First-principles data

Crystal, Symmetry, experimental value, Method, Remark, Result
TiSnWO7, "P-1, No. 2", -, r2SCAN+rVV10, -, net magnetic moment 0.00 μB/atom
La6NbNi, "Imma, No. 74", -, r²SCAN, -, formation energy -0.04 eV/atom
Ba3Zn2Sc2As2O5, "I4/mmm, No. 139", -, r²SCAN, -, formation energy -2.55 eV/atom
ThC, "R3m, No. 160", ThC (Fm-3m): bulk modulus 109 GPa, r²SCAN, -, bulk modulus 138 GPa
MnIrB, "P-62m, No. 189", -, r²SCAN, -, volume 11.4 Å³/atom
LiCo5Mn6Si12N24, "P1, No. 1", -, r²SCAN, -, largest atomic moment 3.80 μB; magnetisation 0.33 T; size of the spin polarisation at Fermi level 100 %; lead of parallel spins over the best other order -189 meV per magnetic atom
Ag2MgSiTe4, "I-4, No. 82", -, r2SCAN+rVV10, -, net magnetic moment 0.00 μB/atom
Cr3Sb, Pm-3n, -, r²SCAN, -, theoretical band gap 0.00 eV
Mo4Ir5Ge, "Cmcm, No. 63", -, r²SCAN, -, density 15.96 g/cm³; energy above competing phases 67 meV/atom; cohesive energy 6.48 eV/atom; states at Fermi level 0.48 per eV per atom
Cu4Mn3FeIn8O20, "P-6m2, No. 187", -, r2SCAN+U, the magnetic order is undecided, net magnetic moment 0.19 μB/atom
MgTa2Mn, I4/mmm, -, r²SCAN, -, density 10.60 g/cm³; energy above competing phases 320 meV/atom; cohesive energy 4.96 eV/atom; states at Fermi level 0.58 per eV per atom
(110)-oriented MnFe2 surface, "Cmcm, No. 63", -, r²SCAN, -, surface energy 1.87 J/m2
SrAg3GaSe4, Pca21, -, r²SCAN, -, formation energy -0.80 eV/atom
InTiO3, "Pbca, No. 61", -, r2SCAN+U, -, net magnetic moment 0.00 μB/atom
Sm2Co2Si2B, "C2/m, No. 12", -, r²SCAN, -, formation energy -0.66 eV/atom
CeCo2PN, Cmcm, -, "the learned potential PET-OMATPES, at its own relaxed structure and not DFT's", -, "volume in a learned potential, at its own relaxed structure 12.61 Å³ per atom; formation energy in a learned potential, at its own relaxed structures -0.988 eV per atom; energy above rivals in a learned potential, at its own relaxed structures 49 meV per atom"
Co3Sn3As4, Pbca, -, r2SCAN+rVV10, -, formation energy -0.12 eV/atom
Rh2Sn6Ge, Pmmn, -, r²SCAN, -, theoretical band gap 0.00 eV
BaAg4O3, "I-4, No. 82", -, r²SCAN, -, formation energy -0.81 eV/atom
(100)-oriented NbMoO4 surface, "Pca21, No. 29", -, r2SCAN+U, -, surface energy 1.35 J/m2
Na2BeS2, "Ibam, No. 72", -, r2SCAN+rVV10, -, bulk modulus 43 GPa
Li2NiN, "Cmcm, No. 63", -, PBEsol, -, formation energy -0.31 eV/atom
(131)-oriented LaNi2Rh5B2 surface, "Cmmm, No. 65", -, PBEsol, -, surface energy 1.90 J/m2
Ir4Ge3, "I4/mmm, No. 139", -, r²SCAN, -, density 15.04 g/cm³; energy above competing phases 390 meV/atom; cohesive energy 5.63 eV/atom; states at Fermi level 0.68 per eV per atom